First-principles data

Within HSE06, cubic AlBa<sub>2</sub>O<sub>6</sub>Ta (space group Fm-3m, no. 225) is found to have a calculated electronic band gap of 5.15 eV.